{"formula": "ScYTe3Se", "sg": "P-1", "case": "temperature: 300", "xc": "Boltzmann equation in r2SCAN", "orientation-averaged phonon thermal conductivity at room temperature from r²SCAN Boltzmann transport calculations [W m⁻¹ K⁻¹]": 0.95, "smallest eigenvalue of the κL tensor at room temperature (r2SCAN-BTE) [W m⁻¹ K⁻¹]": 0.71, "lattice thermal conductivity anisotropy ratio κ_max/κ_min at room temperature (BTE, r2SCAN)": 1.57, "average phonon linewidth-to-frequency ratio at room temperature from the Boltzmann transport equation with r2SCAN [%]": 3.78, "fractional contribution of intermode tunnelling to κph at room temperature from the phonon Boltzmann equation in r2SCAN [%]": 17.54}
{"formula": "ordered Hg0.25Cd0.75Se", "sg": "P-4m2", "case": "temperature: 300", "xc": "Boltzmann equation in r2SCAN+rVV10", "orientation-averaged phonon thermal conductivity at room temperature from r²SCAN Boltzmann transport calculations [W m⁻¹ K⁻¹]": 0.86, "smallest eigenvalue of the κL tensor at room temperature (r2SCAN-BTE) [W m⁻¹ K⁻¹]": 0.63, "lattice thermal conductivity anisotropy ratio κ_max/κ_min at room temperature (BTE, r2SCAN)": 1.54, "average frequency-normalised phonon broadening at room temperature from r2SCAN including dispersion interactions [%]": 5.0, "fractional contribution of intermode tunnelling to κph at room temperature from the phonon Boltzmann equation in r2SCAN [%]": 11.93}
{"formula": "CaPt3O6", "sg": "Cmmm", "case": "temperature: 300", "xc": "Boltzmann equation in r2SCAN", "orientation-averaged phonon thermal conductivity at room temperature from r²SCAN Boltzmann transport calculations [W m⁻¹ K⁻¹]": 42.65, "smallest eigenvalue of the κL tensor at room temperature (r2SCAN-BTE) [W m⁻¹ K⁻¹]": 35.38, "lattice thermal conductivity anisotropy ratio κ_max/κ_min at room temperature (BTE, r2SCAN)": 1.42, "average phonon linewidth-to-frequency ratio at room temperature from the Boltzmann transport equation with r2SCAN [%]": 0.58, "fractional contribution of intermode tunnelling to κph at room temperature from the phonon Boltzmann equation in r2SCAN [%]": 0.38}
{"formula": "ScZnCuTl2Te4", "sg": "R3m", "case": "temperature: 300", "xc": "Boltzmann equation in r2SCAN", "orientation-averaged phonon thermal conductivity at room temperature from r²SCAN Boltzmann transport calculations [W m⁻¹ K⁻¹]": 0.77, "smallest eigenvalue of the κL tensor at room temperature (r2SCAN-BTE) [W m⁻¹ K⁻¹]": 0.35, "lattice thermal conductivity anisotropy ratio κ_max/κ_min at room temperature (BTE, r2SCAN)": 2.82, "average phonon linewidth-to-frequency ratio at room temperature from the Boltzmann transport equation with r2SCAN [%]": 4.70, "fractional contribution of intermode tunnelling to κph at room temperature from the phonon Boltzmann equation in r2SCAN [%]": 14.63}